Simulation summary

In4Ga4P3As5 in P3m1, S substituting for P (next to 3 Ga and 1 In), 1 in 9 by HSE -> computed HOMO-LUMO gap 0.000 eV
tetragonal palladium sulfide, Ca dopant on a Pd site (site 3 of 3), 1/16 substitution by vdW-DF-cx -> computed HOMO-LUMO gap 0.061 eV
Sr$_2$La$_4$Sn$_3$O$_2$ in I4/mmm, neutral Sr antisite on the La site, 33 atoms per supercell by r²SCAN -> computed HOMO-LUMO gap 0.000 eV
stannite Cu2HgSnTe4, Ti_Sn center, on 1 of 4 sublattice sites by SOGGA -> computed HOMO-LUMO gap 0.000 eV
MnSn$_4$Te$_5$ in I4, neutral Te-site vacancy (next to 1 Mn and 5 Sn), 30 atoms per supercell by r²SCAN (remark: not the ground state; doubtful: the moment doesn't fit the electron count, so bands are partly filled on this k-mesh) -> computed HOMO-LUMO gap 0.000 eV
Ca$_4$TiN$_4$ in P$\bar{1}$, Ta dopant on a Ti site, 1/4 substitution by r²SCAN -> computed HOMO-LUMO gap 0.000 eV
double perovskite CrMn$_2$SbO$_6$, neutral Mn-site vacancy, 40 atoms per supercell by HSE (remark: not the ground state) -> computed HOMO-LUMO gap 1.541 eV, total spin magnetic moment of the cell 45 μ_B, maximum local spin moment 4.405 μ_B
ordered Cs$_{1.5}$Rb$_{0.5}$CdPb in Pm, Sn dopant on a Pb site (site 2 of 2), 1/8 substitution by SOGGA -> computed HOMO-LUMO gap 0.188 eV
TeSe$_2$ in C2, neutral Li in an interstitial position, 24 atoms per supercell by HSE06+D3(BJ) -> computed HOMO-LUMO gap 0.000 eV
CsFeGaF$_6$ in P312, neutral interstitial Ga, 27 atoms per supercell by HSE -> computed HOMO-LUMO gap 0.000 eV, total spin magnetic moment of the cell 13 μ_B, maximum local spin moment 3.746 μ_B
GST124 in R3m, Pt dopant on a Ge site, 1/4 substitution by HISS -> computed HOMO-LUMO gap 0.128 eV
Sn$_6$SiO$_8$ in I$\bar{4}$m2, Pt dopant on a Sn site, 1/12 substitution by HSE -> computed HOMO-LUMO gap 0.775 eV
Cu$_2$HgGeS$_2$Se$_2$ in C2 by vdW-DF3-opt2 -> computed HOMO-LUMO gap 0.049 eV
TiSn$_4$Se$_{10}$ in P$\bar{3}$m1, neutral H in an interstitial position, 45 atoms per supercell by LDA -> computed HOMO-LUMO gap 0.000 eV
MnBi$_2$Te$_4$ in P$\bar{1}$, Pb dopant on a Bi site (6-fold site), 1/8 substitution by LDA (remark: not the ground state) -> computed HOMO-LUMO gap 0.000 eV
Sn4Si4CGe7 in Cm, Ga substituting for Sn (site 3 of 4), 12.5% Ga by PBEsol+D3(BJ) -> computed HOMO-LUMO gap 0.000 eV
NbIrCuAl in F$\bar{4}$3m, Sn dopant on an Al site, 1/8 substitution by LDA -> computed HOMO-LUMO gap 0.000 eV
ordered Ga$_{0.5}$Al$_{0.5}$Sb in R3m, Sn dopant on a Ga site (site 2 of 2), 1/8 substitution by PBEsol+D3(BJ) -> computed HOMO-LUMO gap 0.000 eV
ordered Sn$_{0.3125}$Ge$_{0.6875}$ in P$\bar{4}$m2, neutral Sn-site vacancy (site 3 of 3), 32 atoms per supercell by r2SCAN+D3(BJ)-ATM -> computed HOMO-LUMO gap 0.000 eV
ordered In$_{0.25}$Ga$_{0.375}$Al$_{0.375}$N in R3m, As dopant on a N site (site 1 of 8), As doping level: 12.5% by SCAN+rVV10 -> computed HOMO-LUMO gap 0.000 eV
M'-type gadolinium tantalate, Ir dopant on a Ta site, 1/4 substitution by HISS -> computed HOMO-LUMO gap 2.354 eV, total spin magnetic moment of the cell 30 μ_B, maximum local spin moment 6.940 μ_B
BaBiBO4 in P-1, neutral B vacancy, 28-atom cell by TM -> computed HOMO-LUMO gap 1.240 eV
ordered Sc$_{0.125}$In$_{0.125}$Al$_{0.75}$N in C2/m, P dopant on a N site (site 3 of 4), P doping level: 12.5% by r²SCAN -> computed HOMO-LUMO gap 0.000 eV
ordered In$_{0.875}$Ga$_{0.125}$As$_{0.75}$Sb$_{0.25}$ in Pm by r²SCAN -> computed HOMO-LUMO gap 0.000 eV
selenium monosulfide in P2$_1$2$_1$2$_1$, Cl dopant on a Se site (site 2 of 2), 1/16 substitution by HSE06+D3(BJ) -> computed HOMO-LUMO gap 1.260 eV, total spin magnetic moment of the cell 1 μ_B, maximum local spin moment 0.351 μ_B
In6P2As3Sb in P-4m2, neutral In vacancy (site 2 of 3), 24-atom cell by LDA (VWN) -> computed HOMO-LUMO gap 0.000 eV
TaNb5P6 in C2, Sb substituting for P (site 1 of 4), 1 in 18 by HSE -> computed HOMO-LUMO gap 0.000 eV
In$_7$As$_4$Sb$_3$ in R3, Hg dopant on an In site (site 2 of 3), Hg doping level: 14.3% by optB88-vdW -> computed HOMO-LUMO gap 0.000 eV
ordered Ru$_2$Ge$_{1.5}$Si$_{1.5}$ in C2, neutral Si antisite on the Ru site (site 3 of 5), 40 atoms per supercell by DD-r2SCANH -> computed HOMO-LUMO gap 0.158 eV
Ca$_3$ZnMnO$_6$ in R$\bar{3}$c, Ga dopant on a Zn site, 1/4 substitution by HSE (remark: not the ground state) -> computed HOMO-LUMO gap 1.257 eV, total spin magnetic moment of the cell 11 μ_B, maximum local spin moment 2.932 μ_B
In7NP3As3 in Imm2, Si substituting for In (site 7 of 7), 1 in 14 by HSE -> computed HOMO-LUMO gap 0.000 eV
Pb4Sn2S3Te3 in P3m1, neutral Sn interstitial, 48-atom cell by BLYP -> computed HOMO-LUMO gap 0.000 eV